Calculated properties

r²SCAN on r²SCAN+rVV10 geometries run on a-Al₂O₃ (7.2 OH/nm²), intact adsorbed TaF5, coverage 0.90 per nm² (remark: one small patch, and a learned potential made the glass; the surface is metastable, as it has a lower form; a bond of the surface opens) finished: adsorbate-induced VL shift vs. the surface before adsorption = 1.16 eV